compound & space group & case & method & electronic density of states at the Fermi energy, N(E$_F$) [states/(eV atom)] \\
\hline
Ti & P63/mmc & free-standing 0.46 nm thick (0001) film, 2 atomic layers & PBEsol on rescaled r²SCAN geometries & 2.58 \\
tantalum monocarbide & Fm$\bar{3}$m & unsupported nanowire of diameter 0.61 nm with its axis along [111], made, 20 atoms per unit cell, composition Ta$_{10}$C$_{10}$ & RPBE on rescaled r²SCAN geometries & 0.695 \\
titanium disilicide & Cmcm & randomly distributed O interstitials, 6.1 per 100 lattice sites, begun on the site that a later DFT search found & LDA on PBEsol geometries & 0.34 \\
scandium trialuminide & Pm$\bar{3}$m & random distribution of Zr on the Sc sublattice, Sc-site fraction 23%, overall site fraction 5.8/100 & DFT-PBEsol & 0.33 \\